Crystal, System, Functional, Remark, Arrhenius activation energy of molecular desorption (250 °C) [eV], Log10 of the rate constant of molecular desorption in s⁻¹ (150 °C), Log10 of the rate constant of molecular desorption in s⁻¹ (250 °C), Log10 of the rate constant of molecular desorption in s⁻¹ (350 °C)
amorphous SiO2 surface with an OH density of 4.1 nm⁻², "Mo(CO)6 adsorbed on a full inhibitor layer of HCOOH (bound by HCOOH + OH* → CHO2* + H2O; 4.1 per nm²), less one molecule per cell,, 1.45 nm² cell", transition-state theory on optB88-vdW//r2SCAN+rVV10, not checked against measurements; one patch of a glass that a learned potential made; the slab has a lower form; with estimated vibrations, 0.93, 5.3, 7.5, 8.9